Calculated properties

* CdCoBr4, two-dimensional structure: GGA-PBEsol electron affinity 5.84 eV
* Mo3ReS6Se2 (P3m1): GGA-PBE density of states within about 0.4 eV of the Fermi level 0.213 states/eV per atom
* AlGaO3 (R3c, No. 161), biaxial ε∥ = +2%, (11-20) plane: PBE+D3 energy relative to the unstrained cell 9.196 meV/atom, mean in-plane stress, positive in tension 7.572 GPa
* Si3C5 (P-43m, No. 215): GFN1-xTB (tight binding) calculated band gap 1.98 eV